DFT results

Crystal	Space group	Case	expt.	Functional	Result
AsSbSeTe2	-	sheet	-	MACE-MPA-0 (machine-learned potential)	lowest optical phonon at the zone centre (negative if imaginary) 47.92 cm⁻¹
B3 aluminum phosphide	-	-	band gap 2.5 eV (sphalerite, 298 K)	DFT-HSE06	calculated band gap 2.3 eV
rhombohedral SnCSi6	#160	-	-	GFN1-xTB (tight binding)	volume 20 Å³ per atom
orthorhombic SrMgO2	#62	-	-	rigid-ion Morse (force field)	bulk modulus 72 GPa
ReSSe	R3m	-	-	PBE+D3(BJ)	energy of formation -0.2 eV per atom
cubic ZrPtGe	#216	-	-	DFT (LDA)	calculated smallest direct gap 1.587 eV
rhombohedral CaZnTe2	#166	-	-	vdW-DF-cx	lowest optical phonon at the zone centre (negative if imaginary) 69.23 cm⁻¹
TaCrMo2N4	P-6m2	-2.25% uniaxial strain along [11-20], other dimensions held	-	PET-OMat-S (machine-learned potential)	energy relative to the unstrained cell 8.968 meV/atom; uniaxial stress, positive in tension -13.27 GPa